Compound & System & Functional & Remark & A_iso(⁷⁵As) [MHz] & ⁷⁵As anisotropic hyperfine constant b (A∥ = a + 2b) [MHz] \\
\hline
gallium(III) arsenide (GaAs) & B-vacancy pair (B_Ga–V_Ga), charge 0, spin 3/2, about Cs symmetry, nucleus: As with 4 Ga at 2.45 to 2.47 Å, 7.27 Å from the atom with the most spin, mean of 2 alike & HSE06 & the ground state is unsure; the isotropic part lacks core polarization; in a test radical the isotropic part was over 25% off the all-electron value & 11.4 & 5.28 \\